Computed values

- amorphous InGaZnO4, Zn atom (bonded to 4 O; 3.18 Å from the defect) at an O vacancy holding two H (charge 0; as two H on metals; the missing O was bonded to 3 In and 1 Ga; nearest metals Ga at 1.7 Å, In at 2.1 Å, In at 2.3 Å, In at 2.6 Å and Zn at 3.4 Å): LAK on r2SCAN geometries (remark: such values missed their lab check; a learned potential made the glass) C_Q (e²qQ/h) of ⁶⁷Zn -15.8 MHz